Simulation summary

compound	space group	case	functional	ionization energy [eV]	measured
fluorite CaF₂ (311) surface	-	t_film = 16.3 Å	r2SCAN	7.7	CaF2 (Fm-3m): ionisation energy = 11.96 eV (printed as work function, counted from valence band top)
GeSi2	Pmna	(001) surface, 11.0 Å film, hydrogen-capped	PBEsol	4.6	-
Al₂BPAs₂ (112̄0) surface	P3m1	t_film = 3.7 Å	r2SCAN	5.2	-
ordered PbS₀.₂Se₀.₄Te₀.₄ (010) surface	C2/m	t_film = 8.8 Å	PBEsol	4.7	-
Sr₄PbS₅ (100) surface	I4/mmm	t_film = 8.4 Å	PBEsol	4.4	-
ordered Ga₀.₅Al₀.₅P₀.₅Sb₀.₅ (010) surface	Cm	t_film = 10.2 Å	HSE06	5.2	-
ordered PbS₀.₂Se₀.₆Te₀.₂ (010) surface	Cm	t_film = 8.7 Å	HISS	5.2	-
HgBr2	P-3m1	sheet, 1 layer	LDA	7.1	-